Computed values

compound  symmetry  system  functional  H–H bond length at the defect [Å]
α-SnO  P4/nmm  H_{i}-H_{i} complex, 0 charge state, point group C4v  RPBE at r2SCAN's lattice  0.755